Simulation summary

Compound & Symmetry & System & Method & Remark & Result \\
\hline
BeCd$_{7}$S$_{6}$Se$_{2}$ & P3m1 & - & TPSS & doubtful: it includes the strain energy of another functional's geometry & formation energy -0.61 eV/atom \\
In$_{3}$CuAu$_{3}$Pd$_{2}$ & P-62m & 5 GPa & r2SCAN & - & volume 16.8 Å³/atom \\
PbZr$_{3}$O & Cmcm & - & PBEsol & - & density of states within about 0.2 eV of the Fermi level 0.751 states/eV per atom \\
Ru$_{8}$Nb & I4/mmm & - & PBEsol & - & density of states within about 0.2 eV of the Fermi level 1.101 states/eV per atom \\
LaAuCu2 & R3m & - & r2SCAN & - & density 9.496 g/cm³; mean distance to the nearest neighbour 2.688 Å; lattice constant a 4.320 Å; lattice constant c 15.03 Å; shortest distance from Au to another atom 2.659 Å \\
InAuO$_{2}$ & P6$_{3}$/mmc & fixed AuBiO$_{2}$ cell & r2SCAN & - & calculated band gap 0.00 eV \\
Co$_{7}$RuTa$_{4}$ & P2/m & biaxially strained by +2.4% in the (001) plane & PBEsol & - & density of states within about 0.4 eV of the Fermi level 1.433 states/eV per atom; spin polarisation near the Fermi level -11.58 %; largest spin moment on one atom 0.516 μB; mean in-plane stress, positive in tension 9.165 GPa \\
Hg$_{4}$SSe$_{2}$Te & P4mm & - & PBEsol & - & bulk modulus 63 GPa \\
AsS & P6$_{3}$mc & - & MACE-MPA-0 (machine-learned potential) & doubtful: it includes the strain energy of another functional's geometry & energy relative to the C2/c structure 470.5 meV/atom \\
ZrTiVN3 & P3m1 & - & PBEsol & - & volume 9.8 Å³/atom \\
Al$_{2}$Pt$_{2}$CoCrTi$_{2}$ & Pmmm & uniaxial [100] strain of +1.5% & PBEsol+DMFT & - & largest lasting moment of a d shell in the paramagnet 0.491 μB; largest instantaneous moment of a d shell 1.858 μB; mass enhancement of the quasiparticles 1.512 \\
PbH$_{3}$BrClF & Pnma & 1 GPa & DD-RSH-CAM & - & calculated band gap 5.66 eV \\
Pd$_{4}$W$_{3}$V$_{5}$ & Imm2 & - & PET-OMat-S (machine-learned potential) & - & elastic Debye temperature 296.3 K \\
MnP2 & P6/mmm & - & r2SCAN+SOC & not the ground state & net magnetic moment 0.01 μB/atom \\
In$_{2}$Ru$_{2}$Mg$_{3}$ & R-3m & - & r2SCAN+rVV10 & - & formation energy -0.12 eV/atom \\
NbMoS4 & - & sheet, +4% biaxial strain in its plane & SevenNet-l3i5 (machine-learned potential) & - & energy relative to the unstrained cell 42.13 meV/atom; mean in-plane stress, positive in tension 5.117 N/m \\